Calculated properties

[RPBE on rescaled PBEsol geometries] cubic Rh (rhodium) (space group Fm-3m, no. 225), Ru impurity on the (111) surface, Ru_ad bound to the close-packed B-step with a triangular microfacet, one adatom per 8.0 Å step length, non-reconstructed (332) vicinal slab, 12.3 Å terraces (remark: relaxed with another moment than this method's): Ru site moment, m(Ru) = 1.5 Bohr magnetons